First-principles data

Q: What does r²SCAN-D4//ωB97X-D3(BJ) give for the gas-phase dissociation Ti(NMe2)3(O2CH) → Ti(NMe2)3 + O2CH (remark: not checked against measurements)?
A: The bond cleavage energy at 0 K is 4.90 eV.

Q: What does optB88-vdW//rev-vdW-DF2 give for the reaction (EtCp)* → cyclo[C(CHCH3)CHCHCHCH]* + H* on Al-terminated NiAl(100) (remark: the same calculation in rev-vdW-DF2 missed its lab check)?
A: The reaction barrier measured from the adsorbed reactant is 0.79 eV.

Q: What does ωB97M-V/C-PCM//B3LYP-D4 give for the aqueous cleavage of the Al-N bond of Al(NH2)2(NH3)-NHAl(NH2)2(NH3) (a cluster model of AlN) by OH⁻ (3 further explicit waters, etchant at 1 mol/L, hydrolysis) (remark: this method missed its lab check; includes the metal's uptake of water; the metal may hold too few waters; forms with a further bridge, which can be much lower, were left out)?
A: The ΔGTS relative to the free reactants for Al–N bond scission at 25 °C is -66.6 kJ mol⁻¹ and the G(product complex) − G(separated reactants) at 25 °C is -99.2 kJ mol⁻¹.

Task: estimate the HSE06 hybrid DFT result for Al on C's site next to O on C's site in C [Fd-3m] (charge -2, spin 1/2, about C1 symmetry, nucleus: C with 3 C at 1.48 to 1.49 Å, with the most spin).
Answer: principal ¹³C hyperfine coupling constant of smallest magnitude 103 MHz, ¹³C hyperfine principal value A2 (intermediate in magnitude) 104 MHz, largest-magnitude principal value of the ¹³C hyperfine tensor 316 MHz and core-polarization correction to the ¹³C Fermi-contact hyperfine coupling -84.5 MHz

Task: estimate the r²SCAN on r²SCAN+rVV10 geometries result for a surface Cu atom (bonded to 9 Cu, and to C of the adsorbate; 0.1 Å above the adsorbate-free surface's top heavy atom; one of 3 alike) beside the adsorbed product of the step AlMe2(OiPr) → AlMe(OiPr)* + Me* on bare (111)-oriented copper surface (surface coverage 1.14 nm⁻²) (remark: the product may have lower forms).
Answer: Bader atomic charge q(Cu) in the electronic ground state 0.12 e and Cu Bader charge (core-hole state, incl. hole charge) 0.62 e

Q: What does PBEsol ΔSCF on r²SCAN+rVV10 geometries give for a C atom (in C8H24N4Ta; bonded to 3 H and N; one of 8 alike) of the adsorbed product of the step O-H* + Ta(NMe2)5 → O-Ta(NMe2)4* + HNMe2 on hydroxylated (-111) facet of m-HfO2 bearing 2.3 terminal and 2.3 bridging OH groups plus 2.3 adsorbed H2O per nm² (surface coverage 0.76 nm⁻²) (remark: not checked against measurements; the product may have lower forms)?
A: The ΔEB(C 1s) relative to C bonded to 3 H and N in the free Ta(NMe2)5 molecule is -0.68 eV.

Q: What does optB88-vdW//rev-vdW-DF2 give for the reaction ScCp3* → ScCp2* + (Cp)* on Al/Sc-terminated Al3Sc(111) precovered with 10.3 Sc per nm² (slab area 2.03 × 10⁻¹⁴ cm² per cell) (remark: the same calculation in rev-vdW-DF2 missed its lab check on clean surfaces' barriers; an adsorbed state may be short-lived; it may split as it lands; the program warned about an electronic state; only an estimate, as no saddle converged)?
A: The reaction barrier measured from the adsorbed reactant is 0.39 eV.

Task: estimate the r2SCAN meta-GGA result for vacancy-mediated Ag diffusion in rhodium aluminide (RhAl) [Pm-3m] (on the Rh sublattice, in a pair with one Rh vacancy).
Answer: Bader charge on Ag in the most stable configuration -1.06 e, magnetic moment of the silver atom in the minimum-energy configuration 0 μB, relaxation volume Ω_rel of the lowest-energy state 0.8 Å³, shortest Ag–Al interatomic distance in the most stable configuration 2.64 angstrom and shortest Ag–Rh interatomic distance in the most stable configuration 2.96 angstrom

Q: What does optB88-vdW//rev-vdW-DF2 give for c-CH2CH2CH2CH2CH/Pt(111) (remark: the same calculation in rev-vdW-DF2 missed its lab check)?
A: The formation energy relative to CH4(g) and H2(g) is 3.06 eV.

Q: What does ωB97M-V//r²SCAN+rVV10 give for atomic N adsorbed on bare Si(111), with adatoms and rest atoms (2×2) (coverage of 0.65 nm⁻²) (remark: the same calculation in r2SCAN+rVV10 missed its lab check)?
A: The Ead (negative values indicate attraction to the surface) is -5.19 eV and the adsorption energy with respect to 1/2 N2(g) is -0.18 eV.

Q: What does PBEsol ΔSCF on r²SCAN+rVV10 geometries give for a surface Zn atom (bonded to 3 O, and to N of the adsorbate; 0.1 Å below the adsorbate-free surface's top heavy atom; one of 2 alike) beside the adsorbed product of the step Sn(NMe2)4 → Sn(NMe2)3* + NMe2* on pristine (10-10)-oriented slab of wurtzite-phase ZnO (surface coverage 0.75 nm⁻²) (remark: its lab check passed, but had no case like this; its calibration, in a metal, may not carry over; the product may have lower forms)?
A: The Zn 2p3/2 core ionization energy (relative to the vacuum level of the surface with no adsorbate, calibrated using one experimental peak) is 1026.54 eV.

Task: estimate the r²SCAN ΔSCF on r²SCAN+rVV10 geometries result for an N atom (bonded to 2 C and Ta; N-C 1.46 Å, N-Ta 2.04 Å; one of 3 alike) of intact adsorbed Ta(NMe2)5 on CoSi2(111) (bare, Si-Co-Si termination) (surface coverage 0.91 nm⁻²) (remark: not checked against measurements; at best metastable, as a reacted form is lower; the hole is probably overscreened in this small cell).
Answer: core-level N 1s binding-energy shift (relative to N bonded to 2 C and Ta in gaseous Ta(NMe2)5, a mean over 5 such atoms, after adding the adsorbate-free surface's work function) 0.56 eV and final-state (screening) part of the N 1s shift (relative to N bonded to 2 C and Ta in gaseous Ta(NMe2)5, a mean over 5 such atoms, after adding the adsorbate-free surface's work function) -1.63 eV

Task: estimate the HSE06 (relaxed in HSE06) result for F on O's site in amorphous In-Ga-Zn oxide (In:Ga:Zn = 1:2:1) (at an O site originally bonded to Ga at 1.82 Å, Ga at 1.90 Å, In at 2.20 Å) (remark: a learned potential made the glass; not checked against measurements; one site in one model).
Answer: Fermi level, counted upwards from the conduction band minimum, at which the ion takes two electrons and parts into a neutral O vacancy and a distant ion (charge +1) 0.39 eV

Q: What does r²SCAN+rVV10 on rev-vdW-DF2 geometries give for an ordered monolayer of the silanetriol C8H20O3Si (O-H* + R-Si(OH)3 → O-Si(OH)2R* + H2O, R = octyl) on monoclinic ZrO2(-111) hydroxylated to 4.5 bridging OH nm⁻² (areal density 2.25 nm⁻², 1-molecule supercell) (remark: not checked against measurements; the silanes aren't cross-linked; protons moved, so the layer isn't quite the equation's product; includes a rearrangement of the surface)?
A: The energy change per molecule on reaction of the gas with the uncoated surface (negative if energy is released) is -2.09 eV.

Q: What does LAK with a full core hole on r²SCAN geometries give for an O atom (neighbours Ga at 1.88 Å (which has 4 O), In at 2.13 Å (6 O), In at 2.26 Å (6 O)) in a-InGaZnO (In:Ga:Zn = 3:2:1) (defect-free, melt-quenched sample 5, broadened by 1 eV, energy scale aligned to the experimental peak of ZnO) (remark: such values missed their lab check; a learned potential made the glass)?
A: The rising-edge energy at 0.25 Mb in the O K-edge absorption spectrum is 531.87 eV, the intensity-weighted mean energy of the O K-edge absorption (528–548 eV) is 537.95 eV and the O K-edge absorption peak energy (single peak) is 534.1 eV.

Task: estimate the HSE06 hybrid DFT result for a Ge vacancy near the interface of SiO2 on Ge(001) (4.9 Å into the Ge from interface 1, at a site bonded to 4 Ge, Fermi level at the VBM of Ge, against Ge) (remark: one site in one model; a nearby site is lower; a lower state of another sort isn't counted; not checked against measurements).
Answer: formation energy of the -4 charge state 5.11 eV

Task: estimate the r²SCAN+rVV10//rev-vdW-DF2 result for the reaction Zr(CH3O)(MeCp)2(CH2)* → Zr(CH3O)(MeCp)2* + CH2* on Si-terminated ZrSi2(021) (axes c < a < b) (remark: this method puts whole depositions too far uphill).
Answer: ΔEr (each adsorbed species calculated separately) -0.04 eV

Task: estimate the PBE0-D3(BJ)/SMD//B3LYP-D4 result for the aqueous cleavage of the Si-H bond of Si-H at a corner of a ten-atom cage cut from silicon and capped with H, as on a (111) face (a cluster model of silicon) by OH⁻ with N(CH3)4⁺ (with 3 extra water molecules treated explicitly, 1 mol L⁻¹ preassembled etchant, via an associative pathway) (remark: this method missed its lab check; in ωB97M-V/SMD it lies below a neighboring minimum, so is no barrier from that side).
Answer: Gibbs free energy of TS3 (H transfer) relative to the separated reactants at 25 °C 45.4 kJ mol⁻¹

Task: estimate the r²SCAN+rVV10 result for C2H6 on clean Al(111) (adsorbed as the whole molecule, 0.91 per square nanometre).
Answer: minimum nonbonded H(ads)···Al(surf) distance 3.13 angstrom, largest C-H bond length change upon adsorption 0.003 angstrom and maximum adsorption-induced C–C bond length change -0.001 angstrom

Q: What does TASK give for extra O atom at an interstitial site near the amorphous Al2O3/amorphous InGa3Zn2O8 interface (on the a-InGa3Zn2O8 side, 0.2 Å from interface 1, bonds: 1 O at charge +2, 2 Ga and 2 Zn at charge -2) (remark: one site in one model; a metastable level in HSE06; the glass itself may hold the carrier; its depth differs with its charge; the same calculation in HSE06 missed its lab check)?
A: The trap energy ET − EV for the -1/-2 transition, with respect to the a-InGa3Zn2O8 valence band is 0.79 eV.

Q: What does r²SCAN on r²SCAN+rVV10 geometries give for a Ti atom (bonded to 4 Cl, and to 2 O of the surface) of intact adsorbed TiCl4 on OH/H-terminated AlN(10-10) (one OH on each top-layer Al, one H on each top-layer N) (surface coverage 1.08 nm⁻²) (remark: the surface is metastable, as it has a lower form)?
A: The Bader atomic charge q(Ti) in the electronic ground state is 2.14 e.

Q: What does rev-vdW-DF2 give for CH2CH2OH on the Rh(111) surface at a hexafluoroacetylacetonate precoverage of 1.3 nm⁻² (1.57 nm² cell, hfac: hexafluoroacetylacetonate)?
A: The d(C_ads–Rh_surf), shortest is 2.10 angstrom, the d(O_ads–Rh_surf), shortest is 2.14 angstrom, the maximum C–H bond distance in the adsorbate is 1.11 angstrom, the length of the C–C bond in the adsorbed state is 1.51 angstrom, the intra-adsorbate C–O bond length is 1.46 angstrom and the intra-adsorbate O–H bond length is 0.99 angstrom.

Q: What does GGA-PBEsol give for randomly placed Mo atoms on Ru sites in Ru [P63/mmc] (12.0 per 100 lattice sites)?
A: The shortest Mo–Mo distance is 2.64 angstrom, the shortest Mo–Ru distance is 2.58 angstrom and the shortest Ru–Ru distance is 2.60 angstrom.

Q: What does HISS give for V_O near the a-HfO2/a-SiO2 interface (5.6 Å into the amorphous HfO2 from interface 2, total charge +1, reaction: H in the O vacancy → the vacancy + H on a nearby anion) (remark: one path at one site in one model; the products have a lower arrangement; not checked against measurements)?
A: The barrier height for the reverse reaction is 0.65 eV and the energy of reaction (final minus initial state) is 2.75 eV.

Task: estimate the LAK with a full core hole on r²SCAN geometries result for an O atom (neighbours Zn at 1.97 Å (which has 4 O), Zn at 2.00 Å (4 O), In at 2.12 Å (6 O), Zn at 2.19 Å (5 O)) in In-Zn-O in the amorphous phase (In:Zn at. ratio 1:2) (defect-free, melt-quenched sample 3, broadened by 1 eV, energy scale aligned to the experimental peak of ZnO) (remark: such values missed their lab check; a learned potential made the glass).
Answer: rising-edge energy at 0.25 Mb in the O K-edge absorption spectrum 531.53 eV, intensity-weighted mean energy of the O K-edge absorption (528–548 eV) 538.46 eV, 1st peak energy in O K-XANES (of 4 peaks) 533.2 eV, position of the 2nd of 4 oxygen K-edge absorption peaks 536.4 eV, O K-edge absorption peak energy (3rd of 4 peaks) 538.8 eV and position of the 4th of 4 absorption peaks at the O K edge 546.0 eV

Q: What does r²SCAN+rVV10 give for Mg and Mo co-doped wurtzite GaN (25% and 8.33% of cation sites, respectively) (fully relaxed, single Ga32Mg12Mo4N48 SQS)?
A: The mean wurtzite u value is 0.3793.

Q: What does r2SCAN meta-GGA give for interstitial Cu atom at the Cd-core interstitial Frank partial in cadmium telluride (CdTe) [F-43m] ((111) stacking fault bounded by a 1/3⟨111⟩ partial running along ⟨110⟩, minimum-energy core found, linear defect density 1 per 18.5 Å) (remark: this method missed its lab check in Si; includes the potential of a charged line, which depends on the cell)?
A: The binding energy to the dislocation (positive = attractive) at a Fermi level 0.67 eV above the VBM is 0.72 eV and the binding energy to the dislocation (positive = attractive) at a Fermi level 1.15 eV above the VBM is 0.72 eV.

Task: estimate the r²SCAN+rVV10 result for the etch step (*As)2(*AsH)GaF → the surface without it + GaF(g) (GaF leaving; once the site has reacted with 1 HF) on bare GaAs(110) (1.35 nm² cell) (remark: a structure isn't fully relaxed; it's only for a move to another site; the saddle may be that of another motion).
Answer: Ga-As distance at the transition state (a bond that the reaction breaks, shortest of 3) 2.94 Å and Ga-As distance at the transition state (a bond that the reaction breaks, longest of 3) 5.20 Å

Q: What does HSE06-D3(BJ)//r²SCAN+rVV10 give for the etch step (*N)2(*NH)ZrF + HF(g) → (*N)2ZrF2···*NH2 (HF adding across the Zr-N back bond (to *NH); Zr in place of the reacting Si atom; the site also has a dative bond to *NH) on β-Si3N4(0001) with 6.0 NH2 and 6.0 NH per nm² (1.50 nm² cell) (remark: r2SCAN+rVV10 missed its lab check on barriers)?
A: The reaction barrier measured from the adsorbed initial state is 0.65 eV, the ΔE‡ measured from the separated reactants is -0.05 eV, the energy barrier for the reverse reaction is 1.53 eV and the ΔE‡_overall (maximum of Ej − Ei with state j after state i) is 0.65 eV.

Task: estimate the r²SCAN+rVV10 result for Et3Al on bare Pd(111) (coverage 0.95 per nm², reacted: split into AlC2H5 (on Pd) and 2 × C2H5 (on Pd), 2 Al-C bonds opened) (remark: this method missed its lab check; counts from the monomer, though the vapour can be largely dimers; other products may be lower).
Answer: adsorption energy of the reacted state relative to the gas-phase molecule (negative if exothermic) -3.58 eV

Task: estimate the r2SCAN meta-GGA result for Ta at the coincidence interface of Cu(111) with Ta-terminated trigonal Ta2N(0001) (area per solute 0.72 nm², supercell with 13:9 surface cells, rotation angle 13.9°, in-plane strains in Ta2N of -1.2% and -1.2%) (remark: not checked against measurements; an idealized interface, with no sites tried inside the Ta2N; the conductor would break within itself first).
Answer: E_seg^FS, solute from a bulk substitutional site in Cu to the Ta2N fracture surface (negative = binding) 0.26 eV

Q: What does r2SCAN meta-GGA give for boron substituted for silicon at the coincidence interface between silicon-terminated CoSi2(111) and titanium (0001) (0.86 nm² of interface per solute atom, supercell with 7:12 surface cells, rotation angle 10.9°, in-plane strains in Ti of -2.2% and -2.2%) (remark: this method missed its lab check; an idealized interface, with no sites tried inside the Ti; the partner has distorted; the fracture surfaces are metastable; may depend strongly on the coverage; the host has moments that may be an artifact; the interface was relaxed in a higher electronic state; the conductor would break within itself first)?
A: The change in ideal work of separation per segregant atom, Rice-Wang thermodynamic model, segregant on the CoSi2 fracture surface (negative if embrittling) is 0.74 eV and the ΔW_sep (solute on the CoSi2 fracture surface) is 0.14 J/m².